Simulation summary

- OH-terminated amorphous HfO2 (6.7 OH nm⁻²), reaction Hf(NMe2)4 → HfC8H24N4(H)* (in which the surface's O-H bond parts, with what it took from the surface in brackets; Hf(NMe2)4 = tetrakis(dimethylamido)hafnium) at a full inhibitor layer of FC6H4NH2 (bound by FC6H4NH2 + OH* → C6H5NF* + H2O; 3.3 per nm²), less one molecule per cell,, 1.19 nm² cell, gas at 10 Pa: transition-state theory on rev-vdW-DF2//r2SCAN+rVV10 (remark: not checked against measurements; from a constrained structure, not a true saddle; one patch of a glass that a learned potential made; with estimated vibrations) lg(k/s⁻¹) for the reaction starting from the adsorbed state, 250 °C 10.4
- pristine W(110), reaction Hf(NMe2)4 → Hf(NMe2)3* + NMe2* (Hf(NMe2)4 = tetrakis(dimethylamido)hafnium) at a full inhibitor layer of tris(dimethylamino)(methyl)silane (bound by SiMe(NMe2)3 → SiC5H15N2* + C2H6N*; 1.3 per nm²), 1.48 nm² cell: optB88-vdW//r2SCAN+rVV10 (remark: not checked against measurements; the inhibitors move aside, over an unknown barrier) transition-state energy referenced to the reactants at infinite separation 1.87 eV, activation energy Ea referenced to the adsorbed state 2.95 eV, shift of the transition-state energy by the inhibitor, inhibited less uninhibited surface, each at its best site 4.84 eV, energy of the adsorbed products relative to the separated reactants 1.21 eV
- bare (100) face of TiN, tricarbonyl(cycloheptatriene)molybdenum adsorbed on a full inhibitor layer of bis(dimethylamino)dimethylsilane (bound by SiMe2(NMe2)2 → SiC4H12N* + C2H6N*; 1.1 per nm²), less one molecule per cell,, 1.78 nm² cell: rev-vdW-DF2//r2SCAN+rVV10 (remark: not checked against measurements) adsorption energy of the intact molecule, negative when bound -1.59 eV
- pristine Ru(0001), reaction C2H5S* → C2H4 + SH* at a full inhibitor layer of diethyl sulfide (bound by Et2S → C2H5S* + C2H5*; 2.5 per nm²), 1.57 nm² cell: r2SCAN+rVV10 (remark: the reference surface relaxed to a lower form) H-S distance of the bond formed in the reaction, in the product geometry 1.38 Å
- amorphous SiO2 with 4.1 OH per nm², reaction O-[C6H15Si]* + HfCl4 → O-HfCl3* + [C6H15Si]Cl at a full inhibitor layer of (tert-butyl)(dimethylamino)dimethylsilane (bound by SiMe2(tBu)(NMe2) + H* → SiC6H15* + C2H7N; 2.1 per nm²), less one molecule per cell,, 1.45 nm² cell, gas at 10 Pa: transition-state theory on rev-vdW-DF2//r2SCAN+rVV10 (remark: not checked against measurements; one patch of a glass that a learned potential made; the slab has a lower form; with estimated vibrations) lg(k/s⁻¹) for the reaction starting from the adsorbed state, 250 °C -6.6